- Cu5K2Te5 [Cmcm], r2SCAN-relaxed structure, a < b < c: r²SCAN+SOC (remark: without dispersion, so weakly bound layers or chains may lie too far apart) mean Fermi velocity 4.90 ×10⁵ m/s
- a-Ga-Zn-O (Ga:Zn = 1:1) containing an O_i defect, at a site where it rests at charge 0 as a peroxide ion, with O bonded to Zn at 2.02 Å, Ga at 2.04 Å, Zn at 2.25 Å, and O bonded to Zn at 1.99 Å, Zn at 2.02 Å: r2SCAN (remark: a learned potential made the glass; not checked against measurements, and a related check on crystals missed; a single hole may be bound too weakly; one site in one model) transition level below conduction band (0/-1) 1.08 eV, transition level below conduction band (-1/-2) 1.36 eV, transition level above valence band (0/-1) 0.84 eV, transition level above valence band (-1/-2) 0.56 eV
- reaction CH* → C* + H* on Si-terminated MnP-type RhSi(011) (axes b < a < c): r²SCAN+rVV10//rev-vdW-DF2 (remark: the same calculation in rev-vdW-DF2 missed its lab check) activation barrier from the adsorbed reactant 1.54 eV
- an extra H atom in amorphous WSi2, mean over cells, without zero-point energy: PBEsol on rescaled r²SCAN geometries (remark: not checked against measurements; a cell of the glass isn't fully settled; the chain of hops may not join up in DFT; for H in metallic glasses such barriers are mostly above the measured ones; a learned potential made the glass) activation energy of permeation (per atom, from H2 gas) 0.83 eV, activation energy of diffusion 0.97 eV
- MeOH adsorbed on TiN(111), with a full layer of O in the places of the next N, and H on one O in three, coverage 1.08 × 10¹⁴ cm⁻², molecular state: vdW-DF2 (remark: not checked against measurements; an idealized termination) adsorption energy (negative if bound) -0.60 eV
- isolated neutral He–Hf atom pair, energy: CM frame, scattering: classical, potential: repulsive part, state: lowest found: scalar-relativistic PBE0 (remark: not checked against measurements) momentum-transfer cross section (at 100 eV) 1.72 Å², momentum-transfer cross section (at 300 eV) 0.888 Å², momentum-transfer cross section (at 1000 eV) 0.381 Å², momentum-transfer cross section (at 3000 eV) 0.154 Å²
- Ga2BaH2 [P-3m1], geometry optimized at the r²SCAN level: r2SCAN (remark: its Fermi surface is small, so slight doping could change this greatly) mean Fermi velocity 5.25 ×10⁵ m/s
- amorphous HfO2 with 6.7 OH per nm², reaction [C6H6N]* + HfCp2Cl2 → Cl* + [C6H6N]Hf(C5H5)2Cl (HfCp2Cl2 = dichlorobis(cyclopentadienyl)hafnium) at a full inhibitor layer of aniline (bound by aniline + OH* → C6H6N* + H2O; 4.2 per nm²), less one molecule per cell,, 1.19 nm² cell, gas at 10 Pa: transition-state theory on HSE06-D3(BJ)//r²SCAN+rVV10 (remark: not checked against measurements; from a constrained structure, not a true saddle; one patch of a glass that a learned potential made; with estimated vibrations) Arrhenius activation energy of the reaction from the adsorbed state (250 °C) 2.21 eV, log10 of the rate constant of the reaction from the adsorbed state in s⁻¹ (250 °C) -7.9, log10 of the reverse rate constant in s⁻¹ (250 °C) -8.4, log10 of the reaction probability per collision (250 °C) -16.7
- a C dangling bond (backed by three Si) near the interface of SiO2 on 4H-SiC(1-100), 0.4 Å into the 4H-SiC from interface 1: HSE06 (remark: one site in one model; this method missed its lab check) isotropic C-13 hyperfine coupling of the atom with the most spin (charge state 0) 98.8 MHz
- Rh(111) (clean surface), Ru atom (bonded to 7 C, and to 3 Rh of the surface) of intact adsorbed Ru(EtCp)2, 1.01 nm⁻² coverage: PBEsol ΔSCF on r²SCAN+rVV10 geometries (remark: not checked against measurements; partly dissociated, with a bond stretched by over 18%; less sure for a transition metal in a compound) core-level Ru 3d5/2 binding-energy shift (relative to Ru bonded to 10 C in gaseous Ru(EtCp)2, after adding the adsorbate-free surface's work function) -0.28 eV
- CH2CCHC(CH2)O adsorbed on Si-terminated PtSi(011) (axes b < a < c): rev-vdW-DF2 net Bader charge on the adsorbate -1.98 e, work function change on adsorption (one adsorbate per 1.58 nm²) -0.35 eV, highest harmonic wavenumber of the adsorbate 3174 cm-1
- Si vacancy near the SiO2/Si0.75Ge0.25(001) interface (Si0.75Ge0.25 strained to Si), 3.3 Å into the Si0.75Ge0.25 from interface 2, at a site bonded to 1 Ge + 3 Si, Fermi level at the VBM of Si0.75Ge0.25, against Si: HISS (remark: one site in one model; the defect moves or rebonds away from this site; not checked against measurements) formation energy (charge -1) 3.68 eV
- θ-Al2O3, complex formed by a N-on-O substitution and an Al monovacancy, lowest-energy configuration for each charge state: HSE06 (remark: the supercell may bias an open shell's anisotropy; not checked against measurements) change in formation energy at a hydrostatic volume change of -1.5% (charge -2, Fermi level at the valence band top) -12 meV, change in formation energy at a hydrostatic volume change of +1.5% (charge -2, Fermi level at the valence band top) -6 meV, change in formation energy at -2% biaxial strain in the (001) plane (charge -2, Fermi level at the valence band top) -328 meV, change in formation energy at +2% biaxial strain in the (001) plane (charge -2, Fermi level at the valence band top) 216 meV, change in formation energy at -1% strain under uniaxial stress along [100] (charge -2, Fermi level at the valence band top) 42 meV, change in formation energy at +1% strain under uniaxial stress along [100] (charge -2, Fermi level at the valence band top) -46 meV
- GaN [P63mc], wurtzite structure, in compression along [10-10], other stresses relaxed: r2SCAN transverse strain (along [-12-10], at 12% compressive strain) 5.9 %, transverse strain (along [-12-10], at 14% compressive strain) 7.4 %, transverse strain (along [-12-10], at 16% compressive strain) 9.2 %, transverse strain (along [-12-10], at 17% compressive strain) 10.2 %
- gas-phase DEA reaction MgClBr + e⁻ → MgBr + Cl⁻: r²SCAN-D4//ωB97X-D3(BJ) (remark: not checked against measurements) thermochemical threshold energy at 0 K 1.09 eV
- gaseous LaCp2(SiMe3): PBE0-D3(BJ) shortest La-C distance (centre to ligand) 2.740 Å, longest La-C distance (centre to ligand) 2.804 Å, La-Si distance (centre to ligand) 3.045 Å, intrinsic atomic orbital charge on the central La 0.95 e, Bader charge on the central La 1.73 e
- amorphous indium gallium oxide with an atomic In:Ga ratio of 1:5, O atom (bonded to 3 Ga; 1.99 Å from the defect) at interstitial H (charge +1; as a hydroxyl; nearest metals Ga at 2.4 Å, Ga at 2.6 Å, In at 2.7 Å, Ga at 2.9 Å and Ga at 3.6 Å): HSE06 on r²SCAN geometries (remark: such values missed their lab check; a learned potential made the glass) quadrupole coupling C_Q of ¹⁷O -3.57 MHz
- Br⁻ formation from gaseous SiHBr3 by electron-induced ion-pair dissociation, leaving SiHBr2⁺: B2GP-PLYP-D3(BJ)//ωB97X-D3(BJ) (remark: not checked against measurements) thermochemical threshold energy at 0 K 8.18 eV
- gas-phase reaction Sc(N(CH3)2)3 → Sc(CH3NCH2)(N(CH3)2) + HN(CH3)2: PBE0-D3(BJ) magnitude of the transition state's imaginary frequency 1282 cm-1, C-H distance in the transition state (breaking bond) 1.548 Å, Sc-N distance in the transition state (breaking bond) 2.164 Å, N-H distance in the transition state (forming bond) 1.277 Å
- N on O's site in amorphous In-Ga-Zn oxide (In:Ga:Zn = 3:1:1), at an O site originally bonded to Ga at 1.83 Å, In at 2.07 Å, In at 2.20 Å: DD-PBE0 (remark: a learned potential made the glass; not checked against measurements, and a related check on crystals missed; one site in one model) transition level below conduction band (+1/-1) 0.74 eV, transition level above valence band (+1/-1) 2.23 eV
- reaction AlH3(N(CH3)3)* → AlH2(N(CH3)3)* + H* on Al-terminated θ-CuAl2(001) precovered with 1.1 dmap per nm², 1.83 nm² cell, dmap: 1-dimethylamino-2-propoxide: optB88-vdW//rev-vdW-DF2 (remark: the same calculation in rev-vdW-DF2 missed its lab check on clean surfaces' barriers; the surface itself rearranges) activation barrier from the adsorbed reactant 0.49 eV, energy of the transition state relative to the gas-phase reactant -1.14 eV
- interstitial-type O defect near the boundary of non-crystalline HfO2 on non-crystalline In3GaZn2O8, 1.0 Å into the amorphous HfO2 from interface 1, bonded to 1 In + 2 O at charge +2, bonded to 1 Hf + 1 In + 1 Zn at charge -2: HSE06 (remark: one site in one model) net spin moment (charge state +2) 0.00 μB, length of the O atom's shortest bond, to O (charge state +2) 1.394 Å, intrinsic atomic orbital (IAO) charge of the O atom (charge state +2) -0.01 e
- Ru_n (n = 3) on an α-cristobalite SiO2(101) slab carrying 4.9 surface NH2 groups/nm², most stable of the structures adsorbed flat: r²SCAN+rVV10 (remark: may include a change of the surface itself; the surface is metastable, as it has a lower form) shortest Ru-Ru distance within the cluster 2.37 Å, shortest distance to a surface N atom 2.30 Å, net Bader charge on the cluster -0.05 e, net Hirshfeld spin moment on the cluster 7.7 μB, adhesion energy against the free cluster frozen in this shape (positive if bound) 1.95 eV
- gas-phase DEA reaction SbH2Cl + e⁻ → SbHCl + H⁻: CCSD(T)//ωB97X-D3(BJ) (remark: not checked against measurements) thermochemical threshold energy at 0 K 1.97 eV
- an isolated pair of neutral Ni and Ru atoms, lowest electronic state found, head-on collision, by centre-of-mass energy: scalar-relativistic Hartree-Fock (remark: not checked against measurements) distance of closest approach (at 3 eV) 1.944 Å, distance of closest approach (at 10 eV) 1.614 Å, distance of closest approach (at 30 eV) 1.309 Å, distance of closest approach (at 100 eV) 1.030 Å, distance of closest approach (at 300 eV) 0.809 Å, distance of closest approach (at 1000 eV) 0.604 Å
- TaN [P-62m], hydrogen trapped by the tantalum vacancy, energetically preferred Ta site, 3 Ta and 6 N around H, vacancy creation energy counted, H supplied by H2 gas, removed Ta transferred to its elemental reservoir: r²SCAN+rVV10 on rescaled r²SCAN geometries (remark: not checked against measurements) solution energy (without zero-point energy) 2.91 eV, solution energy (with zero-point energy from r2SCAN) 3.01 eV
- Si(100)-(2×1):H with one H per dimer atom, reaction Si-H* + MoO2Cl2 → Si-MoO2Cl* + HCl at a full inhibitor layer of butylphosphonic acid (bound by BuPO3H2 + H* → PC4H10O3* + H2; 5.1 per nm²), 1.18 nm² supercell, gas pressure 10 Pa: transition-state theory on r²SCAN+rVV10 (remark: not checked against measurements; from a constrained structure, not a true saddle; other bonds change too; with estimated vibrations) log10 of the prefactor of the reaction from the adsorbed state in s⁻¹ (400 °C) 13.1, log10 of the rate constant of the reaction from the adsorbed state in s⁻¹ (400 °C) -20.0
- cubic InP [F-43m], Li-on-In substitution, defect charge -2, carrier-phonon scattering not included: r²SCAN + T-matrix and Boltzmann transport (remark: this method missed its lab check on dopants that give free carriers; the defect's scattering is probably a little low; the change in the bonds probably reaches beyond the atoms calculated) threshold defect concentration (lowering the lattice thermal conductivity at 300 K by 10%) 3.1e+18 cm⁻³, threshold defect concentration (lowering the lattice thermal conductivity at 300 K by 50%) 4.2e+19 cm⁻³
- NiSi2 [Fm-3m], isolated 4.97 nm thick (111) slab, atomic layers: 48, termination: Si on Ni (both faces), unrelaxed first interlayer spacing: 0.78 Å, temperature: 300 K, current direction: [10-1]: r2SCAN (remark: not checked against measurements) ballistic conductance per width (Fermi level shifted by -0.2 eV) 27.0 G₀/nm, ballistic conductance per width (Fermi level shifted by -0.1 eV) 29.4 G₀/nm, ballistic conductance per width (Fermi level shifted by +0.1 eV) 31.4 G₀/nm, ballistic conductance per width (Fermi level shifted by +0.2 eV) 34.2 G₀/nm
- bare RuAl(110), O atom (in CO; bonded to C) of reacted Mo(CO)6 (split into C5MoO5 (on Al and Ru) and CO (on Al and Ru)), coverage 1.00 per nm²: RPBE ΔSCF on r²SCAN+rVV10 geometries (remark: its lab check passed, but had no case like this; other products may be lower) core-level O 1s binding energy (from the Fermi level, calibrated to one measured line) 530.75 eV
- isolated neutral Ru–Lu atom pair, energies in the center-of-mass system, collision at zero impact parameter, lowest state found: scalar-relativistic MP2 (remark: not checked against measurements) distance of closest approach (at 100 eV) 1.132 Å, distance of closest approach (at 300 eV) 0.927 Å
- gas-phase reaction SnMe3(OMe) → SnHMe3 + HCHO: r²SCAN-D4//PBE0-D3(BJ) (remark: not checked against measurements) activation enthalpy at 298 K (one step) 196.9 kJ/mol